Calculations on Kr (space group P6$_{3}$/mmc, No. 194) (pressurized to 1 GPa) with MS2 yield a m$_{h}$* (harmonic average over directions) of 2.050 m₀.